First-principles data

Calculations on rhombohedral GaAl3O6 in R-3, No. 148 (R-3 configuration, 12% heteroatomic pairs) with PBEsol+D3 (remark: doubtful: it includes the strain energy of another functional's geometry) yield an energy per atom referenced to the R3 atomic arrangement of 1.676 meV atom⁻¹.

With vdW-DF, we obtain for Na2NbSbO6 in R-3 (R-3 order with 0% unlike pairs) (remark: doubtful: it includes the strain energy of another functional's geometry) an energy per atom referenced to the R3 atomic arrangement of -47.55 meV atom⁻¹.

Calculations on rhombohedral KLiNb2O6 in R3m, No. 160 (R3m configuration, 70% heteroatomic pairs) with RPBE (remark: doubtful: it includes the strain energy of another functional's geometry) yield an energy per atom referenced to the R3 atomic arrangement of 155.1 meV atom⁻¹.

With DFT-r2SCAN, we obtain for Mg2TiSiO6 in R-3 (R-3 order with 0% unlike pairs) an energy per atom referenced to the R3 atomic arrangement of 4.942 meV atom⁻¹.

Calculations on rhombohedral ScGa2AlO6 in R-3, No. 148 (R-3 configuration, 100% heteroatomic pairs) with DFT-PBEsol (remark: doubtful: it includes the strain energy of another functional's geometry) yield an energy per atom referenced to the R3 atomic arrangement of 12.57 meV atom⁻¹.

With MACE-MPA-0 (machine-learned potential), we obtain for rhombohedral In3GaO6 in R-3, No. 148 (R-3 configuration, 12% heteroatomic pairs) an energy per atom referenced to the R3 atomic arrangement of 6.555 meV atom⁻¹.

With DFT-PBE, we obtain for InGa3O6 in R32 (remark: doubtful: it includes the strain energy of another functional's geometry) an energy per atom referenced to the R3 atomic arrangement of 19.70 meV atom⁻¹.